First-principles data

With r2SCAN, we obtain for rhombohedral Y2In2AlN5 (R-3m) (remark: without LO-TO splitting) a highest optical phonon frequency at Γ of 643 cm⁻¹.
Calculations on CdSiP2 chalcopyrite (pressurized to 0.5 GPa) with WC yield a calculated lowest direct bandgap of 1.274 eV. In experiments on CdSiP2 (chalcopyrite, I-42d) at ambient pressure, the smallest direct gap is 2.75 eV (300 K, electroreflectance).
With LDA, we obtain for tetragonal YCuOS (P4/nmm) (lattice fixed to that of YCuOSe) a calculated lowest direct bandgap of 1.326 eV.
Calculations on hexagonal Mo2RhC (P6_3/mmc) with MACE-MPA-0 (machine-learned potential) yield a frequency of the lowest Γ-point optical mode (negative values denote imaginary frequencies) of 67.66 cm⁻¹.
Calculations on orthorhombic Pd3Pt5Ag (Imm2) with EAM (force field) yield a modulus of rigidity (Hill average) of 63.15 GPa, a Young's modulus E in the Hill approximation of 175.0 GPa, a highest phonon frequency at q = 0 for the cell used in the calculation of 193.0 cm⁻¹, a ΔH_mix relative to Pt8Ag (I4/mmm) and Pd8Ag (I4/mmm) of 8.883 meV/atom, a Poisson's ratio (Voigt–Reuss–Hill average) of 0.386 and a polycrystalline longitudinal sound velocity of 4.420 km s⁻¹.
Calculations on tetragonal PdPt3 (I4/mmm) (lattice fixed to that of PdCu3) with r2SCAN yield an electronic DOS in a window of about ±0.2 eV centered on the Fermi energy of 1.268 states/eV per atom, a mean magnitude of the group velocity on the Fermi surface of 4.170 10⁵ m/s, a directionally averaged bare plasma frequency of 8.373 eV, a basal-plane Drude plasma energy ħω_p of 8.700 eV, a c-axis Drude plasma frequency of 7.680 eV and a ρ × λ (directional average) of 3.992 10⁻¹⁶ Ω m².
Calculations on tetragonal ordered In0.8Al0.2Sb (I-4m2) with GW (G0W0@r2SCAN) yield a calculated lowest direct bandgap of 0.669 eV.
With PET-MAD-S 1.6 (machine-learned potential), we obtain for tetragonal RbNaIn2Si2 (P4mm) a bulk modulus B_0 of 23 GPa.
With r2SCAN, we obtain for orthorhombic HfTiSi (Ima2) a density of 8.260 g/cc, a mean NN distance of 2.643 Å, a lattice parameter a of 5.054 Å, a b-axis lattice constant of 6.375 Å, a lattice parameter c of 6.350 Å and a minimum distance from Ti to any other atom of 2.685 Å.
With PBEsol, we obtain for CaGa2Te4 (Cccm) a modulus of rigidity (Hill average) of 17.43 GPa, a Young's modulus E in the Hill approximation of 43.75 GPa, a highest phonon frequency at q = 0 for the cell used in the calculation of 234.5 cm⁻¹, a Poisson's ratio (Voigt–Reuss–Hill average) of 0.255, a polycrystalline longitudinal sound velocity of 3.127 km s⁻¹ and a polycrystalline transverse sound velocity of 1.792 km s⁻¹.
Calculations on tetragonal YScNb2Ge2 (P4mm) with SCAN yield a calculated E_g of 0.00 eV.
With r2SCAN, we obtain for CrVO4-type InVO4 (uniaxial ε_[100] = +1.6%, ε_⊥ = 0) a mean NN distance of 1.780 Å, a d_min(V–first shell) of 1.659 Å and a maximum distance from V to its first-shell neighbors of 1.782 Å.